r2SCAN+rVV10 run on GaCuGeS4 in #82 finished: net magnetic moment μ = 0.00 Bohr magnetons per atom